DFT results

- CrCuCl4 (P4/mbm): r2SCAN+U highest magnetic moment on any atom 2.78 μ_B, μ_0M_s 0.19 T, FM stabilisation energy against the most favourable competing order 2 meV per magnetic atom
- Fe3Mn3CaP4 (P-6m2): DFT-r2SCAN total magnetic moment per atom 0.0 μ_B/atom